BN [F-43m], Cr substituting for B, charge -1, spin 2, about Cs symmetry, nucleus: B with 4 N at 1.51 to 1.58 Å, 2.61 Å from the atom with the most spin, mean of 2 alike | hybrid DFT (HSE06) (remark: in a test radical the isotropic part was over 25% off the all-electron value) | principal ¹¹B hyperfine value (smallest in size) 3.20 MHz | principal ¹¹B hyperfine value (middle in size) 3.41 MHz | principal ¹¹B hyperfine value (largest in size) 6.82 MHz | core-polarization part of the isotropic ¹¹B hyperfine coupling -0.19 MHz
ScCp3 adsorbed on Al/Sc-terminated Al3Sc(111) precovered with 6.9 CH3 per nm², slab cell with a surface area of 2.03 nm² | RPBE//rev-vdW-DF2 (remark: the same calculation in rev-vdW-DF2 missed its lab check on clean surfaces) | adsorption energy (negative if bound) 0.36 eV
2H-WSe2, Ta-vacancy pair (Ta_{W}–Va_{Se}), 2H polytype, at the measured lattice, charge -1, atom: Se with 2 W at 2.50 Å and 1 Ta at 2.54 Å, 2.5 Å from the defect | HSE06 ΔSCF on r2SCAN geometries (remark: such values missed their lab check, which had only other elements) | core-level Se 3d binding-energy shift (relative to the perfect crystal) -0.72 eV
gas-phase conversion of HfFI3 to HfF2I2 via protonolysis by HF with release of HI | transition-state theory with Eckart tunneling on PW6B95-D3(BJ)//ωB97X-D3(BJ) (remark: the same calculation in ωB97M-V missed its lab check on rates) | log10 of the rate constant in cm³ molecule⁻¹ s⁻¹ (100 °C, high-pressure limit) -13.4 | log10 of the rate constant in cm³ molecule⁻¹ s⁻¹ (200 °C, high-pressure limit) -13.2 | log10 of the rate constant in cm³ molecule⁻¹ s⁻¹ (300 °C, high-pressure limit) -13.1 | log10 of the rate constant in cm³ molecule⁻¹ s⁻¹ (400 °C, high-pressure limit) -12.9